Simulation summary

Cs2AgYI6 (P4/mmm) was studied in DFT-r2SCAN, where its orientationally averaged effective hole mass (harmonic average) equals 0.425 m_e. Mg3Al2N4 (C2/c) (+2.4% uniaxial strain along [100], other dimensions held) was studied in DFT-PBE, where its orientationally averaged effective hole mass (harmonic average) equals 1.645 m_e. monoclinic ordered Zn0.5Cd0.5SnO3 (#8) (-1.5% uniaxial deformation along [001]) was studied in DFT-PBE (remark: doubtful), where its orientationally averaged effective hole mass (harmonic average) equals 1.922 m_e. Within DFT-r2SCAN, elpasolite cesium sodium lanthanum chloride (remark: doubtful) is found to have an orientationally averaged effective hole mass (harmonic average) of 2.088 m_e. Within DFT-PBEsol, tetragonal ordered Ba0.5Ca0.5SnO3 (#123) (remark: doubtful: two programs disagree under PBEsol) is found to have an orientationally averaged effective hole mass (harmonic average) of 1.694 m_e. Within DFT-r2SCAN, tetragonal ordered Ge0.1Si0.9 (#82) is found to have an orientationally averaged effective hole mass (harmonic average) of 0.211 m_e. orthorhombic BaO6PbTi2 (#38) was studied in DFT-PBE (remark: doubtful), where its orientationally averaged effective hole mass (harmonic average) equals 0.931 m_e. B2HfO5 (P21/c) was studied in DFT-PBE, where its orientationally averaged effective hole mass (harmonic average) equals 3.784 m_e. Within WC, a 2D sheet of HgPbSe2 (biaxially strained in plane by -1.5%) is found to have an orientationally averaged effective hole mass (harmonic average) of 0.107 m_e. monoclinic BGaIn2N4 (#6) was studied in vdW-DF-cx, where its orientationally averaged effective hole mass (harmonic average) equals 0.235 m_e. Within LAK, tetragonal AuO4Re (#88) (using the AgReO4 cell parameters) (remark: doubtful) is found to have an orientationally averaged effective hole mass (harmonic average) of 1.565 m_e. Within BLYP, monoclinic zirconium(IV) oxide (biaxially strained by -1.5% in the (001) plane) (remark: doubtful) is found to have an orientationally averaged effective hole mass (harmonic average) of 3.106 m_e. tetragonal CaClMgN (#119) was studied in mBJ, where its orientationally averaged effective hole mass (harmonic average) equals 1.422 m_e. Within DFT-PBE, orthorhombic Cs2S3 (dicesium trisulfide) (#36) is found to have an orientationally averaged effective hole mass (harmonic average) of 3.825 m_e. Within DFT-PBE, orthorhombic ordered Hf0.25Zr0.25Ti0.5O2 (#21) (ε = +3% along [010], all other strain components zero) (remark: doubtful) is found to have an orientationally averaged effective hole mass (harmonic average) of 3.399 m_e. orthorhombic Ta2O5 (ditantalum pentoxide) (#59) was studied in mBJ, where its orientationally averaged effective hole mass (harmonic average) equals 2.843 m_e.